DFT results

compound; symmetry; method; remark; result
Fe2PdMn2Co4; C2/m, No. 12; PBEsol; doubtful; "average bond length from Mn to its 12 closest atoms 2.470 Å; average bond length from Co to its 12 closest atoms 2.485 Å"
Pd4Mn5PtNi4; Amm2, No. 38; PBEsol; not the ground state; average bond length from Mn to its 12 closest atoms 2.686 Å